Calculated properties

According to HSE06, a neutral Cu-on-Si antisite in Ba2CuGeSi2 (Fmmm, #69) (24-atom cell) has a mean density of states in a window of roughly ±0.4 eV centred on EF of 0.331 states/eV per atom.
At the SG4 level, HfNNb (P4/nmm, #129) shows a mean density of states in a window of roughly ±0.4 eV centred on EF of 0.489 states/eV per atom.
According to HSE06, Ca substituting for Mg in MgRhPdZn (F-43m) (1 in 8) has a mean density of states in a window of roughly ±0.4 eV centred on EF of 0.205 states/eV per atom.
According to rVV10, NbS8Sn3 (C2/m, #12) has a mean density of states in a window of roughly ±0.4 eV centred on EF of 0.252 states/eV per atom, a Hill shear modulus of 20.81 GPa, a polycrystalline Young's modulus (Hill) of 52.52 GPa and a Poisson's ratio (Voigt–Reuss–Hill average) of 0.262.
According to LDA, NiSiTa (Pnma, #62) has a mean density of states in a window of roughly ±0.4 eV centred on EF of 0.569 states/eV per atom.
At the r²SCAN+SOC level, a neutral C monovacancy (site 2 of 3) in CHfNZr (P3m1, #156) (36-atom cell) shows a mean density of states in a window of roughly ±0.4 eV centred on EF of 0.241 states/eV per atom.
At the MVS level, a neutral Mg monovacancy (next to 12 Mg) in Hf2Mg3 (R-3m, #166) (35-atom cell) shows a mean density of states in a window of roughly ±0.4 eV centred on EF of 0.411 states/eV per atom.
According to optB88-vdW, T′-La2CuO4 (I4/mmm) has a mean density of states in a window of roughly ±0.4 eV centred on EF of 0.352 states/eV per atom.